Simulation summary

## an isolated pair of neutral Cr and Pb atoms, lowest electronic state found, relative to the separate atoms
scalar-relativistic MP2 results
remark: not checked against measurements
interaction energy at a separation of 0.45 Å: 3480.8 eV
interaction energy at a separation of 0.6 Å: 1388.9 eV
interaction energy at a separation of 0.7 Å: 785.1 eV
interaction energy at a separation of 0.8 Å: 466.8 eV
interaction energy at a separation of 0.9 Å: 291.6 eV

## diamond cubic Si (Fd$\bar{3}$m), interstitial Sc, charge 0, spin 3/2, about Td symmetry, nucleus: Si with 4 Si at 2.32 to 2.45 Å and 1 Sc at 2.51 Å, 2.51 Å from the atom with the most spin, mean of 4 alike
HSE results
remark: the ground state is unsure; sensitive to the k-mesh
local spin population from Voronoi analysis: 0.061 electrons
s-orbital spin population in the atom's PAW sphere: 0.006 electrons
N$_{p}$↑ − N$_{p}$↓ in the atom's PAW sphere: -0.005 electrons
N$_{d}$↑ − N$_{d}$↓ in the atom's PAW sphere: 0.012 electrons

## ordered Hf$_{0.5}$Zr$_{0.5}$O$_{2}$ (Pc), substitutional W on the Hf site, M$_{tot}$ = 0 μ_B at q = +2, M$_{tot}$ = 1 μ_B at q = +1
r²SCAN results
remark: such energies were too low in their lab check
vertical emission energy for radiative electron capture at charge state +2: 1.16 eV
vertical photoionization energy for electron emission from charge state +1: 2.89 eV

## reaction [CrCl$_{5}$(H$_{2}$O)]²⁻ + Cl⁻ ⇌ [CrCl$_{6}$]³⁻ + H$_{2}$O in aqueous solution
LC-ωPBE-D3(BJ)/SMD//B3LYP-D4 with no outer waters results
remark: the same calculation in ωB97M-V/SMD missed its lab check; the method's mean absolute error on like measurements is 8.8 log units
log K for binding at 25 °C: -4.4